| formula | space group | case | functional | remark | result |
|---|---|---|---|---|---|
| tetragonal Al2BiSb | I-42d, No. 122 | Sb_Al center | DD-RSH-CAM | - | (+1/+2) defect level above the top of the valence band 0.47 eV; (+1/+2) defect level below the bottom of the conduction band 0.88 eV; (0/+1) defect level above the top of the valence band 0.72 eV; (0/+1) defect level below the bottom of the conduction band 0.62 eV; (-1/0) defect level above the top of the valence band 1.32 eV; (-1/0) defect level below the bottom of the conduction band 0.03 eV |
| ferroelectric orthorhombic ZrO2 | - | W_Zr center | r2SCAN with HSE06 band edges | further charges may be stable | (+1/+2) defect level above the top of the valence band 3.24 eV; (+1/+2) defect level below the bottom of the conduction band 2.25 eV; (0/+1) defect level above the top of the valence band 3.53 eV; (0/+1) defect level below the bottom of the conduction band 1.97 eV; (-1/0) defect level above the top of the valence band 4.71 eV; (-1/0) defect level below the bottom of the conduction band 0.79 eV |
| orthorhombic Ir2S3 | Pbcn, No. 60 | S_i center | HSE06 | further charges may be stable | (+1/+2) defect level above the top of the valence band 0.34 eV; (+1/+2) defect level below the bottom of the conduction band 1.44 eV; (0/+1) defect level above the top of the valence band 0.47 eV; (0/+1) defect level below the bottom of the conduction band 1.31 eV |
| Ba2VN3 | Cmce | interstitial N | r2SCAN with HSE06 band edges | further charges may be stable | (+2/+3) defect level above the top of the valence band 0.05 eV; (0/+1) defect level above the top of the valence band 0.58 eV |
| melt-quenched amorphous LaAlO (atomic ratio La:Al:O = 20:20:60) | - | Bi_La center, mean over sites | r2SCAN | the same calculation in HSE06 failed its lab check; a learned potential made the glass | (0/+1) defect level above the top of the valence band 0.14 eV; (-1/0) defect level above the top of the valence band 3.25 eV |
| orthorhombic ScVO4 | Cmcm, No. 63 | Co_Sc center | r2SCAN with HSE06 band edges | further charges may be stable | (+1/+2) defect level above the top of the valence band 0.63 eV |
| tetragonal NdBi2O4Br | P4/mmm, No. 123 | Mn_Nd center | r2SCAN with HSE06 band edges | further charges may be stable; 4f levels left out | (0/+3) defect level above the top of the valence band 0.66 eV; (0/+3) defect level below the bottom of the conduction band 1.48 eV |
| monoclinic AgZnPO4 | P21, No. 4 | O_i center | HSE06 | further charges may be stable | (-1/0) defect level above the top of the valence band 1.77 eV; (-1/0) defect level below the bottom of the conduction band 2.12 eV |
| stannite CuZn2InSe4 | - | V_Cu center | DD-RSH-CAM | - | (-1/0) defect level above the top of the valence band 0.71 eV; (-1/0) defect level below the bottom of the conduction band 1.30 eV |
| orthorhombic Ba2Si | Pnma, No. 62 | C_Si center | HSE06 | further charges may be stable | (+1/+2) defect level above the top of the valence band 0.03 eV; (+1/+2) defect level below the bottom of the conduction band 0.27 eV |
| AgCu2SbS4 | I-42m | N on S's site | HSE06 | - | (-1/0) defect level above the top of the valence band 0.02 eV; (-1/0) defect level below the bottom of the conduction band 0.69 eV |
| triclinic CsSnSe3 | P-1, No. 2 | I_Se center, site 2i at 0.34 0.21 0.95 | HSE06 | - | (0/+1) defect level above the top of the valence band 1.59 eV; (0/+1) defect level below the bottom of the conduction band 0.30 eV; (-1/0) defect level above the top of the valence band 1.64 eV; (-1/0) defect level below the bottom of the conduction band 0.25 eV |
| alpha-quartz GeO2 | - | P_Ge-Y_Ge pair | HSE06 | the host may rearrange around P_Ge–Y_Ge(-2); at or just beyond a band edge in HSE06 | (-2/0) defect level above the top of the valence band 5.58 eV; (-2/0) defect level below the bottom of the conduction band -0.03 eV |
| tetragonal Ga2GeTe | I-42d, No. 122 | H_i center | HSE06 | - | (-1/+1) defect level above the top of the valence band 0.60 eV; (-1/+1) defect level below the bottom of the conduction band 0.53 eV |
| orthorhombic AgNiSbS3 | P212121, No. 19 | V_Ni center | HSE06 | - | (0/+2) defect level above the top of the valence band 0.16 eV |
| MgGeO3 ilmenite | - | Ge_i center | r2SCAN with HSE06 band edges | further charges may be stable | (+2/+4) defect level above the top of the valence band 3.32 eV; (+2/+4) defect level below the bottom of the conduction band 2.61 eV; (0/+2) defect level above the top of the valence band 4.64 eV; (0/+2) defect level below the bottom of the conduction band 1.29 eV |
| monoclinic Li3NbO4 | P2/c, No. 13 | Nb_Li center, site 2e at 0 0.09 0.25 | r2SCAN with HSE06 band edges | further charges may be stable | (+2/+4) defect level above the top of the valence band 3.50 eV; (+2/+4) defect level below the bottom of the conduction band 1.98 eV; (+1/+2) defect level above the top of the valence band 3.93 eV; (+1/+2) defect level below the bottom of the conduction band 1.55 eV; (0/+1) defect level above the top of the valence band 4.17 eV; (0/+1) defect level below the bottom of the conduction band 1.31 eV |
| KAgHfTe2Se | P21/m | Te vacancy, site 2e at 0.78 0.25 0.06 | DD-RSH-CAM | further charges may be stable | (0/+2) defect level above the top of the valence band 0.11 eV; (0/+2) defect level below the bottom of the conduction band 0.68 eV |
| rhombohedral BiSiSe3 | R-3, No. 148 | I_Se center | DD-RSH-CAM | - | (-1/+1) defect level above the top of the valence band 1.06 eV; (-1/+1) defect level below the bottom of the conduction band 0.34 eV |
| RbBaScSi3O9 | P21/c | O vacancy, site 4e at 0.1 0.71 0.0 | r2SCAN with HSE06 band edges | further charges may be stable | (0/+2) defect level above the top of the valence band 3.45 eV; (0/+2) defect level below the bottom of the conduction band 3.05 eV |
| monoclinic ScVO2(SeO3)2 | P21/c, No. 14 | Sc_i center | r2SCAN with HSE06 band edges | further charges may be stable | (+2/+3) defect level above the top of the valence band 1.95 eV; (+2/+3) defect level below the bottom of the conduction band 2.01 eV; (+1/+2) defect level above the top of the valence band 2.17 eV; (+1/+2) defect level below the bottom of the conduction band 1.79 eV |
| YSc5N6 | C2/m | Cr on Sc's site, site 4h at 0 0.17 0.5 | r2SCAN with HSE06 band edges | - | (+2/+3) defect level above the top of the valence band 0.08 eV; (+1/+2) defect level above the top of the valence band 0.14 eV; (0/+1) defect level above the top of the valence band 0.16 eV |
| orthorhombic SiB3 | Imma, No. 74 | V_Si center, site 8h at 0 0.15 0.0 | HSE06 | further charges may be stable | (-1/0) defect level above the top of the valence band 1.53 eV; (-1/0) defect level below the bottom of the conduction band 0.65 eV |
| melt-quenched amorphous HfO (atomic ratio Hf:O = 33.3:66.7) | - | Rh_Hf center, mean over sites | HSE06 | this method failed its lab check; a learned potential made the glass | (-1/0) defect level above the top of the valence band 1.89 eV; (-1/0) defect level below the bottom of the conduction band 3.77 eV; (-2/-1) defect level above the top of the valence band 3.24 eV; (-2/-1) defect level below the bottom of the conduction band 2.41 eV |